Calculations on a neutral Ge vacancy (next to 6 Zr) in HfZrCGe (P-6m2) (32-atom cell) with r2SCAN meta-GGA yield a N(E) within ~0.4 eV of EF of 0.402 states/eV per atom.